DFT results

At the r²SCAN+rVV10 level, Cu(100)/ZrSi₂(010) shows a work of separation of 4.25 J/m², a minimum atom–atom distance between film and substrate of 2.37 Å and a contact potential difference Φ(Cu) − Φ(ZrSi₂) of 0.420 eV. At the r²SCAN+rVV10 with HSE06 band edges level, F-43m YPtSb(110) on Fm-3m KI(100) shows an Ev(YPtSb) - Ev(KI) of 3.64 eV and an Ec(YPtSb) - Ec(KI) of -0.425 eV.